compound; system; theory; remark; result
amorphous InGaZnO4 with 6.9 OH per nm²; "C atom (bonded to 3 H and N; C-N 1.46 Å) of intact adsorbed ZrCp(NMe2)3, coverage 0.86 per nm²"; PBEsol ΔSCF on r2SCAN+rVV10 geometries; "not checked against measurements; one small patch, and a learned potential made the glass; the surface is metastable, as it has a lower form; at best metastable, as a reacted form is lower"; C 1s core-level shift relative to C bonded to 3 H and N in gas-phase ZrCp(NMe2)3 -1.20 eV
pristine monoclinic HfO2(-111); C atom (bonded to H and 2 O, and to O of the surface) of intact adsorbed HCOOH, coverage 0.76 per nm²; HSE06 ΔSCF on r2SCAN+rVV10 geometries; "not checked against measurements; at best metastable, as a reacted form is lower"; ΔBE(C 1s) vs. C bonded to H and 2 O in HCOOH(g) -1.38 eV
hydroxylated α-cristobalite SiO2(101) (single silanols, 4.9 OH/nm²); "C atom (in C6H17HfN2Se; bonded to 2 H, N and C; one of 2 alike) of the adsorbed product of the step O-Hf(NEtMe)3* + H2Se → O-Hf(NEtMe)2(SeH)* + HNEtMe (earlier: Hf(NEtMe)4 binds at O-H and loses NEtMe as HNEtMe), coverage 0.61 per nm²"; HSE06 ΔSCF on r2SCAN+rVV10 geometries; "not checked against measurements; the product may have lower forms"; ΔBE(C 1s) vs. gas-phase TEMAHf (reference C bonded to 2 H, N and C) -0.28 eV
bare monoclinic ZrO2(-111); C atom (bonded to O and 2 C, and to O of the surface) of intact adsorbed acetylacetone (enol), coverage 0.75 per nm²; HSE06 ΔSCF on r2SCAN+rVV10 geometries; "not checked against measurements; at best metastable, as a reacted form is lower"; C 1s core-level shift relative to C bonded to O and 2 C in gas-phase Hacac (heavy-atom neighbors at 1.31, 1.38 and 1.49 Å) 0.09 eV
Ir(111) slab with a p(2×2) array of O adatoms in threefold fcc positions (¼ monolayer); "C atom (bonded to H, 2 C and Pt; one of 3 alike) of intact adsorbed Pt(MeCp)Me3, coverage 0.98 per nm²"; r2SCAN ΔSCF on r2SCAN+rVV10 geometries; not checked against measurements; "core-level C 1s binding-energy shift (relative to C bonded to H, 2 C and Pt in gaseous Pt(MeCp)Me3, 1.42, 1.43 and 2.33 Å from its heavy neighbours, after adding the adsorbate-free surface's work function) 0.16 eV; initial-state part of the C 1s shift (relative to C bonded to H, 2 C and Pt in gaseous Pt(MeCp)Me3, 1.42, 1.43 and 2.33 Å from its heavy neighbours, after adding the adsorbate-free surface's work function) 1.93 eV; final-state (screening) part of the C 1s shift (relative to C bonded to H, 2 C and Pt in gaseous Pt(MeCp)Me3, 1.42, 1.43 and 2.33 Å from its heavy neighbours, after adding the adsorbate-free surface's work function) -1.77 eV"
H_fcc/Ru(0001) at θ_H = 1; "C atom (in C6H19N2Si, which has no bond to the surface; bonded to 3 H and Si; C-Si 1.84 Å) of reacted SiMe2(NMe2)2 (turned into C6H19N2Si (with H from the slab, with no bond to the surface)), coverage 0.99 per nm²"; RPBE ΔSCF on r2SCAN+rVV10 geometries; "not checked against measurements; other products may be lower; the hole is probably overscreened in this small cell; a charge-transfer final state, so the main line may lie higher"; work-function-corrected C 1s BE shift (adsorbate-free surface Φ added) relative to C bonded to 3 H and Si in gas-phase Me2Si(NMe2)2 0.89 eV
bare α-Al2O3 (0001) substrate; C atom (bonded to 3 H and C) of intact adsorbed EtOH, coverage 0.73 per nm²; HSE06 ΔSCF on r2SCAN+rVV10 geometries; not checked against measurements; core-level C 1s binding-energy shift (relative to C bonded to 3 H and C in gaseous EtOH) -0.21 eV
diamond cubic silicon; O–C complex (O_{i}–C_{Si}), charge 0, atom: C with 4 Si at 1.95 to 2.03 Å, part of the defect; PBEsol ΔSCF on r2SCAN geometries; "such values missed their lab check; one k-point can split like atoms by about 0.3 eV"; C 1s XPS chemical shift vs. C on the Si site (q = 0) -0.18 eV